Calculated properties

| Compound | Case | Functional | Remark | Net Rh growth per cycle (300 °C) [atoms/nm²] | Net Rh growth per cycle (400 °C) [atoms/nm²] |
|---|---|---|---|---|---|
| thermal ALD of rhodium on Rh(211) with [RhCl(CO)$_{2}$]2 as the precursor and NH$_{3}$ as the co-reactant | doses: 10 Pa for 2 s then 100 Pa for 10 s, with 5 s purges | a mean-field microkinetic model on optB88-vdW//rev-vdW-DF2 (worse than guessing on published processes) | this model missed its lab check; every site acts as a step edge in the model; the model has no sink for the precursor's carbon, so any that stays limits growth; unlimited, CVD-like growth from an endless supply of gas | 74 | 2100 |